Simulation summary

[GGA-PBEsol] In2PSb [R3m]: bulk elastic modulus = 51 GPa
[PET-OMat-S (machine-learned potential)] NbIrCo2 [P4/mmm], +1.6% biaxial strain in the (110) plane: softest optical mode frequency at q = 0 (negative if unstable) = 129.7 cm⁻¹
[DD-RSH-CAM] RbSrBi [P4/nmm]: calculated smallest valence-to-conduction band gap at the same k-point = 1.407 eV
[HSE] TiSi2C3 [P3m1]: calculated VBM–CBM gap = 1.96 eV
[OFR2] CuPd3 [I4/mmm]: electronic DOS in a window of about ±0.2 eV centered on the Fermi energy = 1.326 states/eV per atom, ⟨v_F⟩ = 2.469 10⁵ m/s
[r²SCAN] K2CaSnS4 [P2/m]: formation enthalpy = -1.40 eV atom⁻¹
[r²SCAN] Ag2B2SeTe3 [C2], biaxial ε_∥ = +1.5%, (001) plane: E_strained − E_unstrained = 2.732 meV atom⁻¹, ⟨σ_∥⟩ (tension positive) = 1.250 GPa
[sX-LDA] BaGeSi [P-6m2] (remark: doubtful): ⟨v_F⟩ = 7.120 10⁵ m/s
[GGA-PBEsol] CsCuF5 [Immm]: electronic DOS in a window of about ±0.2 eV centered on the Fermi energy = 0.103 states/eV per atom, Hill shear modulus = 12.32 GPa, VRH-averaged elastic modulus E = 31.69 GPa, Voigt-Reuss-Hill Poisson ratio ν_VRH = 0.286, aggregate compressional wave velocity V_P = 3.107 km/s, v_t (polycrystal) = 1.701 km/s
[WC] Pb2SnMgSe4 [Pm]: directionally averaged hole effective mass (harmonic mean) = 0.479 m0
[GGA-PBEsol] thortveitite-type Sc2Ge2O7 (remark: without LO-TO splitting): highest Γ-point phonon frequency = 993 cm⁻¹
[HSE06+D3] H3OI [R3m] (remark: doubtful: two programs disagree under rVV10): c lattice constant = 10.53 Å
[PET-OMat-S (machine-learned potential)] TiMoPtNi [Pmmm]: softest optical mode frequency at q = 0 (negative if unstable) = 108.2 cm⁻¹
[r²SCAN+D3(BJ)] Ti4N4At3Br [Fmm2] (remark: without LO-TO splitting): highest Γ-point phonon frequency = 776 cm⁻¹
[r²SCAN+SOC] HgCdSTe [P3m1]: mean atomic volume = 30.1 Å^3/atom
[HSE] CuAgP [F-43m]: calculated VBM–CBM gap = 0.00 eV
[AM05] Rb2ZrCl4Br2 [I4/mmm] (remark: doubtful): electron band mass = 1.77 m0
[GGA-PBEsol] Cs2SbOF5 [I4mm]: elastic constant C33 = 20.25 GPa, elastic constant C44 = 5.34 GPa, Voigt-Reuss-Hill Poisson ratio ν_VRH = 0.331, aggregate compressional wave velocity V_P = 2.219 km/s, v_t (polycrystal) = 1.114 km/s, Debye temperature from elastic constants = 133.5 K
[sX-LDA] Ca2Nb2O7 [C2/m]: calculated smallest valence-to-conduction band gap at the same k-point = 5.617 eV
[r²SCAN] K2TeBr4I2 [I4/mmm]: formation enthalpy = -1.16 eV atom⁻¹
[GGA-PBEsol] PbCdSe2 [Pmc21]: directionally averaged hole effective mass (harmonic mean) = 0.553 m0
[PET-MAD-S 1.6 (machine-learned potential)] CsKTiF6 [P312]: Hill shear modulus = 5.62 GPa, VRH-averaged elastic modulus E = 15.30 GPa, elastic constant C11 = 35.47 GPa, elastic constant C12 = 27.15 GPa, elastic constant C13 = 13.33 GPa, elastic constant C33 = 15.39 GPa
[HSE] ScHfIr2 [I4/mmm]: electronic DOS in a window of about ±0.2 eV centered on the Fermi energy = 0.271 states/eV per atom, ⟨v_F⟩ = 7.777 10⁵ m/s
[PET-OMat-S (machine-learned potential)] ZnCd5Se6 [C2]: formation enthalpy = -0.52 eV atom⁻¹